Calculations on γ-BeNa2F4 (space group Pnma) with r2SCAN, of the electrons alone, at long wavelengths yield an optical anisotropy Δn of 0.005 and an index of refraction of 1.323. With r2SCAN, of the electrons alone, we obtain for PbI2 (lead iodide) (space group I41/amd) an optical anisotropy Δn of 0.412 and an index of refraction of 2.609. Experimentally, PbI2 (P-3m1) has a refractive index of 2.7. Calculations on TlBiTi2O6 (thallium bismuth titanium oxide) (space group R3m) with HSE06, of the electrons alone, at long wavelengths yield an optical anisotropy Δn of 0.276 and an index of refraction of 2.406. With r2SCAN, of the electrons alone, at long wavelengths, we obtain for TlScS2 (thallium scandium sulfide) (space group P63/mmc) an optical anisotropy Δn of 0.151 and an index of refraction of 2.834. Calculations on Pb2ThO4 (space group I4/mmm) with r2SCAN, of the electrons alone, at long wavelengths yield an optical anisotropy Δn of 0.039 and an index of refraction of 2.347. With r2SCAN, of the electrons alone, at long wavelengths, we obtain for K2PtS2 (potassium platinum sulfide) (space group Immm) an optical anisotropy Δn of 0.847 and an index of refraction of 2.240. Calculations on InPS4 (space group Pc) with r2SCAN, of the electrons alone, at long wavelengths yield an optical anisotropy Δn of 0.048 and an index of refraction of 2.338. When InPS4 (I-4) is measured, the refractive index is 2.3963 (at 546 nm, in the basal plane). With r2SCAN, of the electrons alone, at long wavelengths, we obtain for Hg2CNCl (space group P4mm) an optical anisotropy Δn of 0.197 and an index of refraction of 1.981. With r2SCAN, of the electrons alone, at long wavelengths, we obtain for MgZr2N2I4 (space group C2/m) an optical anisotropy Δn of 0.404 and an index of refraction of 2.322. With r2SCAN, of the electrons alone, at long wavelengths, we obtain for BiTeI (space group P3m1) an optical anisotropy Δn of 0.767 and an index of refraction of 3.235. With r2SCAN, of the electrons alone, at long wavelengths, we obtain for LiSbTe2 (space group R-3m) an optical anisotropy Δn of 1.027 and an index of refraction of 4.150. Calculations on ordered Na0.2Li0.8I (space group Cmc21) with r2SCAN, of the electrons alone, at long wavelengths yield an optical anisotropy Δn of 0.012 and an index of refraction of 1.719.